Simulation summary

Compound; Symmetry; Functional; Remark; E_form [eV per atom]
BeAg2TiO4; I-42m; r²SCAN; -; -1.94
ZrAg5O3; P31m; HSE; -; -0.79
LiHfPdIn; F-43m; r²SCAN; -; -0.59
SrPdPt2O6; Cmmm; SevenNet-0 (machine-learned potential); -; -1.04
NiCu3Ag; Cm; SCAN; doubtful: it includes the strain energy of another functional's geometry; 0.13
TaCr2N; Cmmm; RPA@r²SCAN; -; -0.43
In4AlPSb4; R3m; HSE; -; -0.22
CdWN2; P63/mmc; RPA@r²SCAN; -; -0.09